At the hybrid DFT (HSE06) level, In on Sn's site next to In on Sn's site in rutile SnO2 [P42/mnm] (charge -1, spin 1/2, about Cs symmetry, nucleus: Sn with 6 O at 2.04 to 2.07 Å, 4.89 Å from the atom with the most spin, mean of 2 alike) (remark: the isotropic part lacks core polarization) shows an isotropic ¹¹⁹Sn hyperfine coupling constant A_iso of 11.2 MHz and an anisotropic part (A∥ − a)/2 of the ¹¹⁹Sn hyperfine interaction of -0.69 MHz.